DFT results

At the r²SCAN level, the strontium gold phosphide Sr2AuP [Fm-3m] shows an E_form of -1.04 eV atom⁻¹.
At the HSE level, the potassium manganese palladium fluoride K2MnPdF6 [Fm-3m] shows an E_form of -2.50 eV atom⁻¹.
At the r²SCAN level, Sr3CaO4 [Pm-3m] shows an E_form of -3.00 eV atom⁻¹.
According to r2SCAN+rVV10, CuFe2O2Cl4 [P42/m] has an E_form of -1.21 eV atom⁻¹.
At the GGA-PBE level, Gd2PdZn intermetallic [Fm-3m] shows an E_form of -0.58 eV atom⁻¹.
According to r²SCAN, dipotassium hexafluororhenate [P-3m1] has an E_form of -2.77 eV atom⁻¹.
At the GGA-PBE level, the scandium gallium fluoride ScGaF6 [R-3] shows an E_form of -3.28 eV atom⁻¹.
According to r2SCAN+U, the cesium rubidium cobalt fluoride Cs2RbCoF6 [Fm-3m] has an E_form of -2.75 eV atom⁻¹.
According to GGA-PBE, the potassium lithium platinum selenide KLiPtSe3 [C2/m] has an E_form of -0.76 eV atom⁻¹.
At the r²SCAN level, Li3Ti4F18 [R-3] shows an E_form of -3.52 eV atom⁻¹.
At the r²SCAN level, YMnNi intermetallic [Pnma] shows an E_form of -0.27 eV atom⁻¹.
At the r²SCAN level, Mn2Ir [Cmmm] shows an E_form of -0.42 eV atom⁻¹.